Calculated properties

Ag3Au5Sn in Imm2; optB88-vdW (remark: doubtful: it includes the strain energy of another functional's geometry); ΔH$_{f}$: -0.01 eV atom⁻¹
Hg$_{2}$S$_{4}$SnZn in #111; rev-vdW-DF2; ΔH$_{f}$: -0.34 eV atom⁻¹
GaNi$_{2}$Pt in #119; LDA (remark: doubtful: it includes the strain energy of another functional's geometry); ΔH$_{f}$: -0.38 eV atom⁻¹
Ca$_{2}$In$_{3}$Pt$_{2}$Sn in #8; r²SCAN+SOC (remark: doubtful: it includes the strain energy of another functional's geometry); ΔH$_{f}$: -0.81 eV atom⁻¹
Ba$_{3}$In$_{7}$Mg$_{2}$ in #166; HSE06 (remark: doubtful: it includes the strain energy of another functional's geometry); ΔH$_{f}$: -0.43 eV atom⁻¹
LuScNb2O8 in P2; r²SCAN; ΔH$_{f}$: -3.43 eV atom⁻¹
As$_{5}$LaSbY$_{5}$ in #1; PBEsol; ΔH$_{f}$: -1.50 eV atom⁻¹
VMoTaO6 in P-421m; PBEsol; ΔH$_{f}$: -2.45 eV atom⁻¹